Computed values

With AMSET without the carriers' screening of phonons (r2SCAN's bands fitted to HSE06's, with spin-orbit coupling), we obtain for the sodium strontium arsenide NaSrAs [P-62m, hexagonal] an AMSET-calculated hole mobility μh at 900 K of 3 cm2/V·s, an AMSET power factor S²σ at optimal hole doping at 900 K of 4.7 μW/(cm K²), a Seebeck coefficient calculated with AMSET at 900 K and a hole concentration of 10¹⁹ cm⁻³ of 458 μV K⁻¹, a maximum p-type thermoelectric figure of merit at 900 K (assumed κL) of 0.29, a hole mobility μh at 900 K along the second-highest-mobility axis (AMSET) of 1 cm2/V·s and a polar optical phonon scattering rate of holes in the pure crystal at 900 K of 518.2 per ps. Calculations on the (001) ScTaP2O12S surface [Cc, monoclinic] with r2SCAN yield a surface energy per unit area of 1.2 J m-2. Calculations on LuTiO3 [Pnma] with r2SCAN+U yield a G of 75 GPa and a Young's modulus of 199 GPa. With HSE06, we obtain for Au2SiO3 [P2_12_12_1, orthorhombic] a ΔHf of -1.2 eV/atom. With HSE06, with r2SCAN's spin-orbit correction, we obtain for the barium zirconium oxide Ba6ZrO8 [Fm-3m, cubic] a computed photodiode band gap of 3.92 eV. With HSE06, we obtain for Tb3Sb5O12 [I-43m] (remark: 4f levels left out) a computed band gap of 4.2 eV. Calculations on the manganese tin oxide MnSn2O6 [Pbcn, orthorhombic] with r2SCAN+U yield a ΔHf of -1.9 eV/atom. With perturbation theory (r2SCAN), we obtain for the barium phosphide BaP2 [P2_1/c, monoclinic] a high-frequency dielectric constant used as input to AMSET of 9.5. Calculations on Ca5VO6 [C2/m] with r2SCAN yield an average volume per atom of 13 Å3/atom. Calculations on Mg2HgS3 [Fdd2] with r2SCAN+rVV10 (remark: without LO-TO splitting) yield a highest optical phonon frequency at Γ of 384 1/cm. Calculations on the lithium strontium ruthenium oxide LiSr3RuO6 [R-3c, rhombohedral] with HSE06 yield a computed band gap of 2.9 eV. With r2SCAN, we obtain for the magnesium nickel niobium oxide Mg2NiNb2O8 [C2/c, monoclinic] a bulk modulus B of 158 GPa. With r2SCAN+rVV10, we obtain for the (101) surface of AgHg2GaS4 [I-42m] a surface energy per unit area of 0.4 J m-2. With r2SCAN, we obtain for Zr2Co2Ga intermetallic [Immm, orthorhombic] a bulk modulus B of 142 GPa. Calculations on the mercury beryllium telluride Hg2BeTe3 [Cmc2_1, orthorhombic] (carriers: electrons, level: amset, length: 16, thickness: 5, oxide: 1, gates: 2, supply: 0.7, off: -8) with r2SCAN yield a NMOS subthreshold slope of 68 mV per decade, a NMOS DIBL of 53 mV/V, a channel electron mobility in the transport direction of 834 cm2/V·s and a POP scattering rate for electrons in the channel of 27.0 per ps. With r2SCAN+U, we obtain for Fe2O2(TeO3) [P21/c] a ρ of 5.25 g/cc and an E_hull (compound itself excluded from the hull) of 1 meV per atom. With r2SCAN, we obtain for the (101) surface of C16 Zr2Ni [I4/mcm] (no spin) an electron work function of 3.5 eV. With r2SCAN, we obtain for 9R-RuBaO3 a G of 45 GPa and a Young's modulus of 120 GPa. With r2SCAN, we obtain for Ba3Hg4Pb7 intermetallic [C2/m, monoclinic] an electron-phonon resistivity at 300 K of 161 μΩ·cm. With r2SCAN, we obtain for a (210)-oriented surface of zinc tin oxide Zn2SnO4 [Pnma, orthorhombic] a surface energy per unit area of 0.7 J m-2. With r2SCAN, we obtain for ErLuIn intermetallic [P6_3/mmc, hexagonal] (remark: 4f moments left out; the magnetic order is undecided) a magnetic moment per atom of 0.1 μB/atom. Calculations on the (001) Ga2Si2O7 surface [P2_1/c, monoclinic] with r2SCAN+rVV10 yield a surface energy per unit area of 1.1 J m-2. With r2SCAN+rVV10, we obtain for a (001)-oriented surface of mercury indium telluride HgIn6Te4 [P-1, triclinic] a surface energy per unit area of 0.4 J m-2. With r2SCAN, we obtain for wurtzite BeO [P6_3mc, hexagonal] a ΔHf of -3.0 eV/atom. As measured, it has a formation enthalpy of -608.35 kJ/mol (bromellite, 298.15 K).